Simulation summary

1. dissociation of adsorbed CHCCCHCO into adsorbed CHCCCHC and O on Ir(100): r2SCAN+rVV10//rev-vdW-DF2 (remark: not checked against measurements) reaction energy with each species adsorbed separately 0.19 eV